SiO2(101) (α-cristobalite, 4.9 single silanols/nm²), band of the O-H stretch of OH bonded to Si (one mode per cell) at the reacting site before the step O-SiMe3* + WF6 → O-WF5* + SiMe3F (earlier: SiMe3(NMe2) binds at O-H and loses NMe2 as HNMe2), 1.6 nm² cell / r2SCAN+rVV10 (remark: not checked against measurements) / IR band intensity per simulation cell (electric field along the surface normal): 29 km/mol